r2SCAN+rVV10 gives HgAl2S4 in I-42m a density of 4.12 g/cm³, an energy above competing phases of 22 meV/atom and a cohesive energy of 3.90 eV/atom. Measurements on HgAl2S4 (tetragonal, chalcopyrite type, I-4) find a density of 4.11 g/cm³ (X-ray density).
r2SCAN+rVV10 gives AlNaS2 in R-3m a density of 2.68 g/cm³, an energy above competing phases of 22 meV/atom and a cohesive energy of 4.15 eV/atom.